With r²SCAN+rVV10//rev-vdW-DF2, we obtain for Al(CH3)3F adsorbed on W(110) (remark: the same calculation in rev-vdW-DF2 missed its lab check; a pose with a barely broken bond is lower; some starts fell apart, so it may be short-lived) a formation energy (against Al(s), CH4(g), HF(g) and H2(g)) of -1.19 eV. With binary-encounter-Bethe (BEB) theory on Hartree-Fock orbitals with an ωB97M-V threshold, we obtain for gaseous Ir(Me-amd) (name: (N,N'-dimethylacetamidinato)iridium) (remark: not checked against measurements; Hartree-Fock's electronic state may differ from DFT's) a peak total electron-impact ionization cross section of 22.9 Å² and an electron energy at the peak of the ionization cross section of 72 eV. Calculations on the gas-phase ion-pair formation e⁻ + Fe(CO)4(SMe2) → Fe(CO)4⁻ + Me2S⁺ + e⁻ with PBE0-D3(BJ)//ωB97X-D3(BJ) (remark: not checked against measurements; the double hybrid and the other functionals disagree) yield a thermochemical threshold energy at 0 K of 7.44 eV. Calculations on a H atom occupying an O lattice site (H_{O}) in rhombohedral barium titanate [R3m] with r²SCAN yield a Bader charge of the H atom (defect charge +1) of -0.65 e. Calculations on a Ga atom (bonded to 4 O at 1.81 to 1.92 Å) (the higher in coupling of 2 such) in amorphous In-Ga-Zn oxide (In:Ga:Zn = 1:3:6) (defect-free, quenched sample 4) with r²SCAN with semicore states (remark: such values missed their lab check; a learned potential made the glass; the sign means little, as η is near 1) yield a quadrupole coupling C_Q of ⁷¹Ga of 20.8 MHz. With r²SCAN with half a core hole, we obtain for an O atom (neighbours Ga at 1.85 Å (which has 5 O), Ga at 1.85 Å (5 O), Ga at 1.96 Å (5 O)) in Ga2O3 with an amorphous structure (pristine structure from quench run 2, 1 eV line broadening, absolute energy scale set by the measured peak of ZnO) (remark: not checked against measurements; a learned potential made the glass) a peak cross-section of the O K-edge absorption (1st of 3 peaks) of 1.08 Mb, a peak cross-section of the O K-edge absorption (2nd of 3 peaks) of 1.04 Mb and a peak cross-section of the O K-edge absorption (3rd of 3 peaks) of 0.54 Mb. With r²SCAN, we obtain for an O atom (neighbours Ga at 1.85 Å (which has 5 O), Ga at 1.89 Å (5 O), Zn at 1.92 Å (5 O); 3.03 Å from the defect) at an O vacancy holding two H (charge 0; as two H on metals; the missing O was bonded to 1 Ga and 2 Zn; nearest metals Zn at 1.5 Å, Zn at 2.7 Å, Zn at 2.8 Å, Zn at 3.5 Å and Ga at 3.5 Å) in InGaZnO4 with an amorphous structure (remark: such values missed their lab check; a learned potential made the glass; the structure isn't a minimum in HSE06; includes a lasting rearrangement of the glass) a quadrupole coupling C_Q of ¹⁷O of 5.23 MHz and a field-gradient asymmetry η of 0.26. Calculations on an O atom (bonded to O and Si of the surface) of adsorbed atomic O on α-cristobalite SiO2(101) with 4.9 single silanols per nm² (coverage 0.61 per nm²) with r²SCAN ΔSCF on r²SCAN+rVV10 geometries (remark: its lab check passed, but had no case like this; at best metastable, as a reacted form is lower; a bond of the surface opens; less sure, as electrons probably drifted into a level that the hole pulls down) yield a core-level O 1s binding energy (from the vacuum level of the adsorbate-free surface, calibrated to one measured line) of 538.86 eV, a core-level O 1s binding-energy shift (relative to the substrate's own line) of 0.89 eV and a final-state (screening) part of the O 1s shift (relative to the substrate's own line) of -0.35 eV. With HSE06-D3//r²SCAN+rVV10, we obtain for AlCl3 adsorbed on bare Ge(111), with adatoms and rest atoms (2×2) (coverage 0.60 per nm², intact) (remark: the same calculation in r2SCAN+rVV10 missed its lab check) an adsorption energy (against half a free Al2Cl6 molecule) of -1.17 eV. Calculations on H at the coincidence boundary between Mo (110) and 3C-SiC (111) terminated by Si (solute coverage 1 atom per 0.84 nm², 6:5 coincidence cell, 19.5° rotation, SiC strained 2.3% and 0.2%) with r²SCAN (remark: not checked against measurements; an idealized interface, with no sites tried inside the SiC) yield a segregation energy from an interstitial site in bulk Mo (negative if bound) (most stable site) of -0.75 eV. Calculations on the reaction Mo((CH3)3CN)2(N(CH3)2)2* → Mo((CH3)3CN)2(N(CH3)2)* + N(CH3)2* on Mo(110) precovered with 3.4 C2H5 per nm² (1.75 nm² cell) with harmonic transition-state theory on rev-vdW-DF2 (remark: this method missed its lab check on clean surfaces' barriers; the barrier may be too high, as the path starts above the reactants' lowest state; may be too fast, as any rise to the separated fragments isn't counted) yield a log10 of the reaction probability per collision from the gas (300 °C, if the layer doesn't block it) of 0.0. With r²SCAN+rVV10, we obtain for the band of the in-plane vibration of H bonded to three Ru (the higher in wavenumber of 2 such; one mode per cell) at the reacting site after the step H2O → OH* + H* (H2O dissociates at a bond to H) on bare Ru(0001) surface (in-plane cell area of 1.0 nm²) (remark: not checked against measurements; the product may have lower forms) an infrared intensity (per cell, field normal to the surface) of 0.0 km/mol. Calculations on Al(CH2CHCH2)(CH3)2 adsorbed on Al/Co-terminated CoAl(110) with rev-vdW-DF2 (remark: a bond is so stretched that an adsorbate may be little more than its pieces; some starts fell apart, so it may be short-lived) yield a zero-point energy change on adsorption of 0 eV, a net Bader charge on the adsorbate of -0.03 e, a work function change on adsorption (one adsorbate per 0.91 nm²) of -0.34 eV and a highest harmonic wavenumber of the adsorbate of 3052 cm-1. Calculations on the reaction O-H* + HfCp(NMe2)3 → O-Hf(C5H5)(NMe2)2* + HNMe2 (HfCp(NMe2)3 = (cyclopentadienyl)tris(dimethylamido)hafnium) at a full inhibitor layer of acetylacetone (enol) (bound by Hacac + OH* → C5H7O2* + H2O; 3.3 per nm²), less one molecule per cell, on a-HfO2 with a surface OH coverage of 6.7 per nm² (1.19 nm² supercell, gas pressure 10 Pa) with transition-state theory on optB88-vdW//r²SCAN+rVV10 (remark: not checked against measurements; a surface atom is drawn up, over an unknown barrier; an unconfirmed saddle; one patch of a glass that a learned potential made; with estimated vibrations) yield a Arrhenius activation energy of the reaction from the adsorbed state (250 °C) of 1.34 eV, a log10 of the rate constant of the reaction from the adsorbed state in s⁻¹ (250 °C) of -2.3, a log10 of the reverse rate constant in s⁻¹ (250 °C) of 11.0 and a log10 of the reaction probability per collision (250 °C) of -13.2. Calculations on the gas-phase protolysis Pt(MeCp)(CH3)3 + HN(CH3)2 → Pt(N(CH3)2)(MeCp)(CH3)2 + CH4 with r²SCAN-D4//ωB97X-D3(BJ) (remark: the same calculation in ωB97M-V missed its lab check on activation energies) yield an activation enthalpy at 298 K (from separated reactants, singlet path) of 148.5 kJ/mol. With LDA on r²SCAN+rVV10 geometries, we obtain for a free-standing (110) film of 4 cation layers cut from rutile (P42/mnm) TiO2 (2×1 cell, with 2 H2O taken up on each face per 38 Å² cell) (remark: the same calculation in r2SCAN+rVV10 missed its lab check) a surface energy (mean of both faces, relative to the crystal and free H2O at 0 K) of -0.4 J/m2 and an energy change from the bare film (per H2O taken up, negative if favorable) of -1.385 eV. With PW6B95-D3(BJ)//ωB97X-D3(BJ), we obtain for the ligand redistribution WF6(g) + AlH3(g) → WHF5(g) + AlH2F(g) (remark: not checked against measurements) a transition-state enthalpy at 298 K (relative to the separated reactants, singlet path, step 1 of 2) of -2.1 kJ/mol. Calculations on a 2Si+1Ga-backed N dangling-bond trap near Si3N4 on polar-face GaN (1.3 Å into the amorphous Si3N4 from interface 1, the Ga face, (0001), of GaN against Si3N4, total charge 0, reaction: N-H + H′2 → N-H′ + HH′) with HSE (remark: one path at one site in one model; an end point may not be fully relaxed; the path dips below its end; not checked against measurements) yield a reaction energy (final less initial state) of 0.00 eV. With r²SCAN+rVV10, we obtain for a free-standing Hf0.5Zr0.5O2 slab (parent phase: polar orthorhombic Pca21, orientation: (011), cation layers: 8) (Ps along c, interleaved Hf and Zr atomic layers, double-sided H2O adsorption, 4 per side per 37 Å² cell) (remark: not checked against measurements) a mean cation Bader charge in cation layer 7 (counted from the polarization's positive face) of 2.67 e and a mean cation Bader charge in cation layer 8 (counted from the polarization's positive face) of 2.69 e. Calculations on the reaction Ru(dmbd)(CO)3 → Ru(dmbd)(CO)2* + CO (neutral ligand's displacement; dmbd = 2,3-dimethylbutadiene) on beta-Si3N4 (0001) surface, 6.0 NH2/nm² + 6.0 NH/nm² (A = 1.50 nm² per surface cell) with r²SCAN+rVV10 (remark: not checked against measurements) yield an activation barrier (from the adsorbed state) of 1.59 eV, a transition-state energy (relative to the separated reactants) of 1.00 eV, a reverse barrier (from an intermediate) of 0.94 eV and an overall barrier (largest rise from any state to a later one, desorption included) of 1.59 eV. With HSE, we obtain for magnesium-doped wurtzite ZnO (58.3% of cation sites) (σ = 0, monodomain, single SQS configuration, Mg28Zn20O48) (remark: not checked against measurements) a piezoelectric constant e33 of 1.47 C/m², a piezoelectric constant e31 of -0.61 C/m², a piezoelectric constant e15 of -0.42 C/m² and a piezoelectric constant e31,f of a clamped film of -1.41 C/m². Calculations on loss of one H atom from adsorbed SiH2N(CH3)2 to the surface, forming SiHN(CH3)2* and H*, on Si-terminated TaSi2(10-12) with RPBE//rev-vdW-DF2 yield an activation barrier from the adsorbed reactant of 0.45 eV. With harmonic transition-state theory on r²SCAN+rVV10//rev-vdW-DF2, we obtain for the reaction Al(C2H5)2(acac)* → Al(C2H5)(acac)* + C2H5* on Al/Ir-terminated IrAl(110) (acac: acetylacetonate) (remark: the same calculation in rev-vdW-DF2 missed its lab check on barriers) a log10 of the backward rate constant in s⁻¹ (300 °C, per site at unit coverages) of 3.2 and a log10 of the reaction probability per collision from the gas (300 °C) of 0.0. Calculations on gaseous Cr(PF3)⁻ (anion of: (trifluorophosphine)chromium) with ωB97M-V//ωB97X-D3(BJ) yield a ground-state spin multiplicity of 6.